Calculated properties

When orthorhombic Ga₅AlAs₄Sb₂ [Pmm2, No. 25] is calculated with DFT (PBEsol), the bulk modulus is 63 GPa.

We ran DFT (PBEsol) on La2Au2Ga [P4/mbm] and found that its bulk modulus is 76 GPa.